First-principles data

* monoclinic Au₂ThK₂Te₄ in C2/m, No. 12: r2SCAN meta-GGA volume 34.5 Å³/atom
* tetragonal GaNiTa in I4mm, No. 107: r2SCAN+rVV10 formation energy -0.31 eV/atom
* tetragonal GaIn₂Zr in I4/mmm, No. 139, 0.5 GPa: PBEsol+SOC density of states within about 0.2 eV of the Fermi level 0.302 states/eV per atom, mean Fermi velocity 7.196 10⁵ m/s
* tetragonal Pt₂Ru₄NbTa in I4/mmm, No. 139: DFT (PBEsol) elastic constant C33 441.6 GPa, elastic constant C44 231.6 GPa, Poisson's ratio (Hill average) 0.258, longitudinal speed of sound in a polycrystal 5.946 km/s, transverse speed of sound in a polycrystal 3.394 km/s, elastic Debye temperature 460.1 K
* Mo2Sn3Sb in Fmm2: DFT-LDA volume 20.2 Å³/atom
* tetragonal Ag₄OSe in P4mm, No. 99: DFT-LDA (remark: doubtful: it relaxed to a cell whose proportions differ from the given one's by over 8%) elastic constant C11 103.1 GPa, elastic constant C12 40.67 GPa, elastic constant C13 28.79 GPa, elastic constant C33 36.30 GPa, elastic constant C44 -2.40 GPa
* trigonal MoWS₃Se in P3m1, No. 156, under uniaxial strain of +3.6% in the [0001] direction: DFT-LDA energy relative to the unstrained cell 2.434 meV/atom, uniaxial stress, positive in tension 1.344 GPa
* tetragonal Al₂Sr₃Se₆ in I4/mmm, No. 139: MACE-MPA-0 (machine-learned potential) formation energy -1.42 eV/atom
* monoclinic Ir₃Ru₂NiSc₆ in C2/m, No. 12: r2SCAN+SOC calculated band gap 0.00 eV
* trigonal In₂Mg₂CaBa in P3̄m1, No. 164: DFT (PBEsol) resistivity at 300 K 41.9 μΩ cm
* Fe3Si in Fm-3m, -2.4% uniaxial strain along [001]: r2SCAN meta-GGA (remark: without LO-TO splitting) highest zone-center phonon 350 cm-1
* monoclinic LaRb₃F₆ in C2/m, No. 12: HSE06 hybrid DFT calculated smallest direct gap 7.810 eV
* trigonal Sc₂LaNC₂ in P3̄m1, No. 164: MACE-MPA-0 (machine-learned potential) (remark: without LO-TO splitting) highest zone-center phonon 468 cm-1
* cubic BaF₂ in Fm3̄m, No. 225, -0.8% (110) biaxial strain: DD-PBE0 calculated band gap 11.40 eV [expt.: unstrained BaF2 (Fm-3m): band gap = 10.5 eV]
* hexagonal NbSiC₂ in P6₃mc, No. 186: DFT (PBEsol) volume 12.1 Å³/atom
* monoclinic Ag₂Na₃F₄Br in Cm, No. 8: HSE06 hybrid DFT (remark: doubtful) hole mass (harmonic mean over directions) 2.569 m_e
* In3B2As5 in I-4m2: optB88-vdW density of states within about 0.2 eV of the Fermi level 0.066 states/eV per atom
* monoclinic VTaHf₂S₄Se₄ in C2/m, No. 12: rVV10 magnetic moment 0.16 μB/atom
* orthorhombic Zr₂CaBaO₆ in Imm2, No. 44: r2SCAN meta-GGA density 5.415 g/cm³, mean distance to the nearest neighbour 2.175 Å, lattice constant a 5.873 Å, lattice constant b 8.176 Å, lattice constant c 5.823 Å, mean distance from the Ca site to its 5 nearest neighbours 2.462 Å
* cubic RhCa₂ in Fm3̄m, No. 225: DFT-LDA volume 25.3 Å³/atom
* monoclinic GaSb in C2/m, No. 12: DFT-LDA density of states within about 0.4 eV of the Fermi level 0.061 states/eV per atom
* LaAuAl in C2/m: r2SCAN meta-GGA density of states within about 0.2 eV of the Fermi level 0.565 states/eV per atom, Drude plasma energy (mean over directions) 3.133 eV, resistivity times mean free path, ρλ (mean over directions) 23.70 10⁻¹⁶ Ω m²
* tetragonal SnGeSe₄ in P4̄2c, No. 112: PET-OMat-S (machine-learned potential) volume 30.8 Å³/atom
* monoclinic ZnSr₂PAs in P2₁/m, No. 11: DFT (PBEsol) formation energy -0.90 eV/atom